DFT results

When W on Ga's site in zinc-blende GaAs (F-43m) (charge 0, spin 1/2, about D2d symmetry, nucleus: As with 1 W at 2.45 Å and 3 Ga at 2.47 Å, 2.45 Å from the atom with the most spin, mean of 4 alike) is calculated with DD-PBE0 on HSE06 geometries (remark: the ground state is unsure; the isotropic part lacks core polarization), the ⁷⁵As isotropic hfcc is -39.3 MHz and the axial component T of the As-75 hyperfine tensor (A∥ = a_iso + 2T) is -3.51 MHz.